Computed values

[optB86b-vdW] 5-layer stack of WS2 in AbA CaC AbA BaB AbA stacking, sites lettered from the bottom, anions in capitals (remark: not checked against measurements): V_2 − V_1 (mean electrostatic potential at each layer's atoms, layers numbered from the bottom) = 63.9 mV, V_3 − V_2 (mean electrostatic potential at each layer's atoms, layers numbered from the bottom) = -57.2 mV, V_4 − V_3 (mean electrostatic potential at each layer's atoms, layers numbered from the bottom) = -0.9 mV, V_5 − V_4 (mean electrostatic potential at each layer's atoms, layers numbered from the bottom) = -7.1 mV